* 4H-SiC [P63mc], As on Si's site next to a vacancy of C, 4H polytype, charge +2, spin 1/2, on the hexagonal site of C and the hexagonal site of Si, about C3v symmetry, nucleus: C with 3 Si at 1.89 to 1.90 Å and 1 As at 1.95 Å, 1.95 Å from the atom with the most spin, mean of 3 alike: r2SCAN on HSE06 geometries (remark: in a test radical the isotropic part was over 25% off the all-electron value) isotropic HFCC for ¹³C 18.9 MHz, ¹³C anisotropic hyperfine parameter b (A∥ = a + 2b) 5.39 MHz
* α-quartz SiO2, Mg–C complex (Mg_Si–C_O), charge 0, spin 1, about C1 symmetry, nucleus: C with 1 O at 1.35 Å and 1 Si at 1.84 Å, part of the defect and with the most spin: PBEsol on HSE06 geometries (remark: the ground state is unsure) isotropic HFCC for ¹³C 159 MHz, ¹³C anisotropic hyperfine parameter b (A∥ = a + 2b) -36.6 MHz, Voronoi spin population of the atom 1.497 electrons
* cubic diamond (C), C interstitial (C_i), charge -1, spin 1/2, about C2v symmetry, nucleus: C with 4 C at 1.49 to 1.56 Å, 2.21 Å from the atom with the most spin, mean of 4 alike: r2SCAN on HSE06 geometries (remark: in a test radical the isotropic part was over 25% off the all-electron value) isotropic HFCC for ¹³C 41.7 MHz, ¹³C anisotropic hyperfine parameter b (A∥ = a + 2b) 3.29 MHz
* h-BN [P63/mmc], C on N's site, at the measured lattice, charge 0, spin 1/2, about D3h symmetry, nucleus: C with 3 B at 1.51 Å, part of the defect and with the most spin: PBEsol on HSE06 geometries isotropic HFCC for ¹³C 20.2 MHz, ¹³C anisotropic hyperfine parameter b (A∥ = a + 2b) 46.8 MHz, Voronoi spin population of the atom 0.523 electrons
* AlN, vacancy–C complex (V_N–C_N), charge -1, spin 1/2, about Cs symmetry, nucleus: C with 4 Al at 1.90 to 1.92 Å, part of the defect, 3.54 Å from the atom with the most spin: r2SCAN on HSE06 geometries (remark: in a test radical the isotropic part was over 25% off the all-electron value) isotropic HFCC for ¹³C -5.15 MHz, ¹³C anisotropic hyperfine parameter b (A∥ = a + 2b) 0.03 MHz
* wurtzite ZnO [P63mc], C on O's site, charge 0, spin 1, about C1 symmetry, nucleus: C with 4 Zn at 2.01 to 2.05 Å, part of the defect and with the most spin: PBEsol on HSE06 geometries isotropic HFCC for ¹³C 38.2 MHz, ¹³C anisotropic hyperfine parameter b (A∥ = a + 2b) -23.7 MHz, Voronoi spin population of the atom 1.077 electrons
* diamond cubic Si [Fd-3m], C on Si's site next to N on Si's site, charge 0, spin 1/2, about C3v symmetry, nucleus: C with 3 Si at 1.90 Å, part of the defect and with the most spin: PBEsol on HSE06 geometries (remark: sensitive to the k-mesh; rough, as it's sensitive to the k-mesh) isotropic HFCC for ¹³C 19.9 MHz, ¹³C anisotropic hyperfine parameter b (A∥ = a + 2b) 14.7 MHz